Calculated properties

amorphous SiO2 with 4.1 OH per nm², reaction O-H* + HfCl4 → O-HfCl3* + HCl at a full inhibitor layer of (3-aminopropyl)triethoxysilane (bound by APTES + H* → SiC7H18NO2* + C2H6O; 1.4 per nm²), less one molecule per cell,, 1.45 nm² cell, gas at 10 Pa / transition-state theory on rev-vdW-DF2//r2SCAN+rVV10 (remark: not checked against measurements; one patch of a glass that a learned potential made; the slab has a lower form; with estimated vibrations) / lg(r_net / s⁻¹) per site, competing pathways excluded, T = 150 °C: 3.8 / lg(r_net / s⁻¹) per site, competing pathways excluded, T = 250 °C: 4.1 / lg(r_net / s⁻¹) per site, competing pathways excluded, T = 350 °C: 4.1